DFT results

r2SCAN meta-GGA predicts that La6Mg5Ag (Cmmm) has a states at the Fermi level of 0.92 per eV per atom.
r2SCAN meta-GGA gives ZnGaCr4S8 (F-43m) a states at the Fermi level of 0.35 per eV per atom.
r2SCAN meta-GGA gives cubic Ba2MnNbS6 (#225) a states at the Fermi level of 0.29 per eV per atom.
r2SCAN meta-GGA predicts that Hf3ZrN2 (P-3m1) has a states at the Fermi level of 0.72 per eV per atom.
r2SCAN meta-GGA predicts that Ca2Ni3Sn (R-3m) has a states at the Fermi level of 0.57 per eV per atom.
r2SCAN meta-GGA gives tetragonal PdAgAu6 (#123) a states at the Fermi level of 0.27 per eV per atom.
r2SCAN meta-GGA gives Ag4AuZn3 (Pmm2) a states at the Fermi level of 0.25 per eV per atom.
r2SCAN meta-GGA gives VCrRh (P4/nmm) a states at the Fermi level of 0.61 per eV per atom.
r2SCAN meta-GGA predicts that V3PtC (Imma) has a states at the Fermi level of 0.35 per eV per atom.
r2SCAN meta-GGA gives tetragonal La2RuZnC (#123) a states at the Fermi level of 0.45 per eV per atom.
r2SCAN meta-GGA gives Y2ScRu3 (Cmmm) a states at the Fermi level of 0.68 per eV per atom.
r2SCAN meta-GGA predicts that Ba2PtGa7 (P-4m2) has a states at the Fermi level of 0.44 per eV per atom.
r2SCAN meta-GGA predicts that Mg2Ir3Sn (Cmmm) has a states at the Fermi level of 0.20 per eV per atom.
r2SCAN meta-GGA gives Ba4AgBi3O12 (Im-3m) a states at the Fermi level of 0.077 per eV per atom.
r2SCAN meta-GGA predicts that YScAu2Si2 (P3m1) has a states at the Fermi level of 0.22 per eV per atom.
r2SCAN meta-GGA predicts that monoclinic Sc2Zr4In3C3 (#15) has a states at the Fermi level of 0.46 per eV per atom.
r2SCAN meta-GGA gives tetragonal TiVPt14 (#123) a states at the Fermi level of 1.05 per eV per atom.
r2SCAN meta-GGA gives Y11In6Ge4 (I4/mmm) a states at the Fermi level of 0.39 per eV per atom.
r2SCAN meta-GGA gives tetragonal Ta2Ni9Sn (#123) a states at the Fermi level of 0.44 per eV per atom.
r2SCAN meta-GGA predicts that cubic Zr3NiAl2C (#227) has a states at the Fermi level of 0.46 per eV per atom.
r2SCAN+rVV10 gives hexagonal Th6RuTe2 (#189) a states at the Fermi level of 1.02 per eV per atom.
r2SCAN meta-GGA gives hexagonal Ba2Ga3Si (#187) a states at the Fermi level of 0.52 per eV per atom.
r2SCAN+rVV10 gives orthorhombic MnInZrTe3 (#63) a states at the Fermi level of 0.39 per eV per atom.
r2SCAN meta-GGA predicts that tetragonal Sc3Ru2Cd (#123) has a states at the Fermi level of 0.59 per eV per atom.